DFT results

We ran r2SCAN+rVV10 on the (112) surface of cesium tungsten sulfide CsW3S7 [No. 5] (remark: may be polar) and found that its E_surf is 0.8 J/m2.
When the (331) surface of Li-Ca-Cu-Al compound LiCaCuAl [No. 216] is calculated with GGA-PBEsol, the E_surf is 0.8 J/m2.